Computed values

| Compound | Case | Functional | Remark | ε(+1/-1) − E$_{VBM}$ at ΔV/V = -1.5% (hydrostatic) [eV] | ε(+1/-1) − E$_{VBM}$ at ΔV/V = +1.5% (hydrostatic) [eV] | CTL (+1/-1) referenced to the valence band edge, -2% in-plane biaxial strain on (001) [eV] | CTL (+1/-1) referenced to the valence band edge, +2% in-plane biaxial strain on (001) [eV] | ε(+1/-1) − E$_{VBM}$ for the lowest-energy orientation under [100] uniaxial stress at -1% strain [eV] | ε(+1/-1) − E$_{VBM}$ for the lowest-energy orientation under [100] uniaxial stress at +1% strain [eV] |
|---|---|---|---|---|---|---|---|---|---|
| zircon-type HfSiO$_4$ | N atom occupying an O lattice site paired with an O-site vacancy, energetically preferred configuration in each charge state | HSE06 | its two charges lie on unlike sites or axes; not checked against measurements | 3.746 | 3.814 | 3.728 | 3.819 | 3.794 | 3.824 |